r²SCAN run on an extra Bi atom in amorphous SiO2, charge 0, mean over cells' lowest sites (remark: this method missed its lab check; a learned potential made the glass) finished: distance from Bi to its nearest atom = 3.42 Å